Calculated properties

Formula	Symmetry	Case	Theory	Remark	Result	measured
Al2YLaO6	P4/mmm, tetragonal	[110]–[001] shear strain: +0.75%	PBEsol	-	computed bandgap energy 3.02 eV	-
CuCoZr2	Pm, monoclinic	-	TPSS	doubtful: it includes the strain energy of another functional's geometry	formation energy per atom -0.22 eV/atom	-
thallium bismuth disulfide (TlBiS2)	R-3m, rhombohedral	(0001) in-plane biaxial strain of +1.5%	PBE	-	unit-cell parameter a 4.219 angstrom; cell length c 22.00 angstrom; ρ_calc 7.014 g/cm³; mean NN distance 2.970 angstrom; shortest Tl–neighbor distance in the first coordination shell 3.234 angstrom; maximum first-shell Tl–neighbour separation r_max 3.234 angstrom	unstrained TlBiS2 (rhombohedral, R-3m): a = 4.15 Å (hexagonal axes)
ordered AlP0.5Sb0.5	R3m, rhombohedral	+1% biaxial strain in (0001), no Poisson relaxation	LDA	-	lowest q = 0 optical phonon frequency ν_opt (minus sign if imaginary) 76.47 cm^-1	-
8H-SiC	P63mc	+1.5% uniaxial strain along [11-20]	GFN1-xTB (tight binding)	-	average electron effective mass 0.55 m0	unstrained SiC (alpha, wurtzite, P63mc): electron mass 0.6 m_e (300 K)
Al3CuTi2	Cm, monoclinic	(010) in-plane biaxial strain of +0.75%	r²SCAN	-	volume per atom 15.2 Å^3/atom	-
V3Tl2La2O10	I4/mmm, tetragonal	-	r²SCAN	-	total magnetic moment per atom 0.18 μB per atom	-
B1 hafnium(IV) carbide	-	(110) in-plane biaxial strain of -1.5%	PBE	-	lowest q = 0 optical phonon frequency ν_opt (minus sign if imaginary) 433.3 cm^-1	-
sidorenkite (MnNa3CPO7)	-	-	PBE+U	-	total magnetic moment per atom 0.38 μB per atom	-
In2CuLiSe4	I-4, tetragonal	-	PBEsol	-	volume per atom 24.8 Å^3/atom	-
Ge11Si	Cm, monoclinic	-	mBJ	doubtful	average electron effective mass 0.12 m0	-
WSeTe	P-3m1, trigonal	(0001) in-plane biaxial strain of +2%	r2SCAN+D3(BJ)	-	strain along the (0001) plane normal -0.876 %	-